DFT results

compound; space group; theory; remark; excess enthalpy over a mechanical mixture of Fm-3m CdO and Fm-3m ZnO [meV per atom]
ZnCd3O4; #221; MACE-MPA-0 (machine-learned potential); doubtful: the cell and its end members may not have kept one structure; 66.48